First-principles data

MnPS3 (space group C2/m) by r2SCAN meta-GGA -> ΔH_f -0.66 eV atom⁻¹